Simulation summary

N_O point defect close to the interface of amorphous Al2O3 on amorphous InGaZnO4, 6.5 Å into the amorphous InGaZnO4 from interface 1 / HSE06 (remark: one site in one model; a metastable level; the glass itself may hold the carrier; includes a wider rearrangement of the stack; a lower state of another sort isn't counted; an unsure charge correction; its depth differs with its charge; this method missed its lab check) / Fermi level above the amorphous InGaZnO4 VBM at which charge states +6 and +5 have equal formation energy: 0.39 eV / Fermi level above the amorphous InGaZnO4 VBM at which charge states +5 and +4 have equal formation energy: 2.18 eV
interstitial H in amorphous In-Al-Zn oxide (In:Al:Zn = 3:1:2), Fermi level at the conduction band minimum, against ½H2 / HISS (remark: a learned potential made the glass; not checked against measurements) / standard deviation over samples of the formation energy at the most stable site, charge +1: 0.14 eV / SD over samples of E_f at the most stable site (q = -1, hydride only at q = -1): 0.15 eV